Computed values

When the metal atom (of those within 4 Å) whose 1s level changes most at interstitial H (charge +1) in InGaZnO₄ (amorphous) is calculated with r2SCAN (remark: such values missed their lab check; a learned potential made the glass; some sites aren't minima in HSE06; some sites include a lasting rearrangement of the glass), the ⁶⁷Zn QCC magnitude (C_Q), avg. of 27 sites where the metal is Zn is 24.0 MHz, the smallest absolute ⁶⁷Zn quadrupole coupling constant C_Q among 27 sites occupied by Zn is 8.6 MHz, the ⁶⁷Zn C_Q magnitude (max of 27 Zn sites) is 51.7 MHz, the 1σ variation over 27 Zn sites in the unsigned ⁶⁷Zn NMR quadrupolar coupling C_Q is 9.6 MHz and the average absolute quadrupolar coupling constant C_Q of Zn-67, 9 sites bonded to 5 O is 15.8 MHz.